## reaction Co(iPr-amd)2(g) + CH3OH(g) → Co(s) + 2 HiPr-amd(g) + HCHO(g), HiPr-amd: N,N'-diisopropylacetamidine, iPr-amd: N,N'-diisopropylacetamidinate
optB88-vdW//rev-vdW-DF2 results
remark: this method missed its lab check, putting depositions too far uphill
electronic reaction energy: -0.51 eV
reaction free energy with each gas at 1 bar (200 °C): -1.51 eV
reaction free energy with each gas at 1 bar (300 °C): -1.70 eV
reaction free energy with each gas at 1 bar (400 °C): -1.89 eV